DFT results

DFT (PBE) run on SnSi5C4Ge2 (space group P3m1), neutral tin-on-silicon antisite defect (Sn_Si) (site 3 of 5), 36-atom cell finished: largest shift of a host atom = 0.275 Å